Computed values

## thermal ALD of TaSi2 on Si-terminated TaSi2(10-12) from TaCp(CO)4, then SiCl4, then H2, doses: 10 Pa for 2 s then 100 Pa for 10 s then 100 Pa for 10 s, with 5 s purges
a mean-field microkinetic model on r2SCAN+rVV10//rev-vdW-DF2 (worse than guessing on published processes) results
remark: this model missed its lab check; the model has no sink for the precursor's carbon, so any that stays limits growth; saturation is unsure, as dense layers rebuild the surface; no growth of TaSi2, with solid TaC favoured; that may be false, as this functional puts deposition too far uphill
net Si growth per cycle (100 °C): 0.00 atoms/nm²
net Ta growth per cycle (100 °C): 0.00 atoms/nm²